DFT results

| compound | symmetry | case | method | result |
|---|---|---|---|---|
| TiSn4S4Se6 | No. 156 | - | rev-vdW-DF2 | formation enthalpy -0.6 eV/atom |
| Nb5Ir4Pd | No. 123 | - | optB88-vdW | DOS within ~0.2 eV of E_F 0.828 states/eV per atom |
| TaNbAsSb | No. 8 | - | PET-MAD-S 1.6 (machine-learned potential) | VRH shear modulus G 79.15 GPa; Hill Young's modulus E_H 200.9 GPa; Voigt-Reuss-Hill Poisson ratio ν_VRH 0.269; polycrystalline longitudinal sound velocity 4.978 km s⁻¹; transverse acoustic velocity v_T in polycrystalline form 2.799 km s⁻¹; Debye temperature from elastic constants 345.4 K |
| Pu4As3P | No. 221 | - | DFT-PBEsol | formation enthalpy -1.2 eV/atom |
| SrGe2I6 | No. 12 | +2% biaxial strain parallel to (001) | DFT-r2SCAN | effective mass of electrons 0.54 m₀ |
| La6BiSe8 | No. 225 | - | DFT-PBEsol | DOS within ~0.4 eV of E_F 0.545 states/eV per atom |
| KNi2Se2 | No. 139 | - | DFT (LDA) | formation enthalpy -0.5 eV/atom |
| CCl2Se4 | No. 33 | - | HSE06+D3 | V/N 27 Å3/atom |
| RuP | Immm | - | DFT-r2SCAN | V/N 14 Å3/atom |
| Hf5In2N3 | No. 166 | - | PET-OMat-S (machine-learned potential) | stiffness matrix element C44 93.73 GPa; Voigt-Reuss-Hill Poisson ratio ν_VRH 0.259; polycrystalline longitudinal sound velocity 4.720 km s⁻¹; transverse acoustic velocity v_T in polycrystalline form 2.693 km s⁻¹; Debye temperature from elastic constants 354.6 K |
| AlSr2NbO6 | No. 123 | P4/mmm site ordering, fraction of unlike pairs = 67% | DFT-PBEsol | ΔE relative to the P4/mmm ordered structure (33% unlike pairs) -13.32 meV per atom |
| Ti2Nb2WRu3 | P4mm | - | WC | DOS within ~0.2 eV of E_F 0.559 states/eV per atom |